Within r2SCAN, ZrTa2Ga2C2 (zirconium tantalum gallium carbide) (space group P6_3/mmc) is found to have a formation energy of -0.6 eV per atom. Within r2SCAN, MoGeSi (space group P4/nmm) is found to have a formation energy of -0.3 eV per atom. Within HSEsol, LiSr8Co14RuO32 (space group Pm) is found to have a formation energy of -1.8 eV per atom. Ta2NbW6Os intermetallic (space group P4/mmm) was studied in r2SCAN, where its formation energy equals -0.1 eV per atom. Within r2SCAN+D4, AgTe (silver telluride) (space group P-42_1m) is found to have a formation energy of 0.0 eV per atom. ordered GeTe0.5Se0.5 (space group Pmc2_1) was studied in optB86b-vdW, where its formation energy equals -0.1 eV per atom. Within r2SCAN+rVV10, Zr3Sb4 (zirconium antimonide) (space group I-43d) is found to have a formation energy of -0.6 eV per atom. Ta3Ru2P2 (space group P4/mmm) was studied in r2SCAN, where its formation energy equals -0.4 eV per atom. Within r2SCAN, Ta3C2N (space group Immm) is found to have a formation energy of -0.8 eV per atom. Within r2SCAN, Fe26Pt3 intermetallic (space group R3m) is found to have a formation energy of 0.0 eV per atom. Within r2SCAN, Pb12Ti11TcO35F (space group P4mm) is found to have a formation energy of -2.5 eV per atom. Within r2SCAN, TmCo2Si2 (thulium cobalt silicide) (space group I4/mmm) is found to have a formation energy of -0.8 eV per atom. Within r2SCAN, CaAl3 intermetallic (space group Cmcm) is found to have a formation energy of -0.2 eV per atom. Mg3Si2S6 (space group P-31c) was studied in HSE06, where its formation energy equals -1.2 eV per atom. ErPdGa2 intermetallic (space group Cmcm) was studied in r2SCAN, where its formation energy equals -0.9 eV per atom. Within r2SCAN, BiNb2O6 (bismuth niobium oxide) (space group Pmc2_1) is found to have a formation energy of -2.4 eV per atom. Ta6NbVP8 (tantalum niobium vanadium phosphide) (space group Cmm2) was studied in r2SCAN, where its formation energy equals -1.0 eV per atom. Within r2SCAN+rVV10, Tl2Ca2Te3 (space group R-3m) is found to have a formation energy of -1.2 eV per atom. Within r2SCAN, Pt2Si3 (platinum silicide) (space group P-4m2) is found to have a formation energy of -0.3 eV per atom. Within HSE06, Li5TiP3 (lithium titanium phosphide) (space group Imm2) is found to have a formation energy of -0.9 eV per atom. Hf4Te9 (hafnium telluride) (space group R-3m) was studied in r2SCAN+rVV10, where its formation energy equals -0.8 eV per atom. Within r2SCAN+rVV10, CuPTe2 (space group C2/c) is found to have a formation energy of 0.0 eV per atom. Within r2SCAN+rVV10, Ga3PSe3 (space group C2221) is found to have a formation energy of -0.6 eV per atom. Within r2SCANh, FrRb11(OCN)11(SCN) (space group P1) is found to have a formation energy of -1.0 eV per atom. Na4Ge2Se (space group Fd-3m) was studied in r2SCAN, where its formation energy equals -0.6 eV per atom. Na2PtCuAl4Si2 (space group I4/mmm) was studied in r2SCAN, where its formation energy equals -0.4 eV per atom. Within r2SCAN, KAl7Si2F30 (space group R-3m) is found to have a formation energy of -3.7 eV per atom. Within r2SCAN+rVV10, Ca3Cd2O5 (calcium cadmium oxide) (space group Immm) is found to have a formation energy of -2.5 eV per atom. Li11CuMo6O24 (space group P1) was studied in HSE06, where its formation energy equals -2.1 eV per atom. Within r2SCAN+U, Ba2NiPtO6 (barium nickel platinum oxide) (space group P-3m1) is found to have a formation energy of -1.8 eV per atom. Within r2SCAN, Au5Zn (space group Cmmm) is found to have a formation energy of -0.1 eV per atom. Within r2SCAN+rVV10, ordered Zn2PBr0.5Cl0.5 (space group I-42m) is found to have a formation energy of -0.6 eV per atom.